First-principles data

We ran HSE on Mg2Cd3S4Se (space group R3m, No. 160) (-1.5% isotropic strain within the (10-10) plane) and found that its perpendicular strain ε⊥ along the (10-10) normal is 1.555 %.
When CdAl4As4S (space group R3m, No. 160) (-1% isotropic strain within the (10-10) plane) is calculated with GGA-PBEsol, the perpendicular strain ε⊥ along the (10-10) normal is 0.763 %.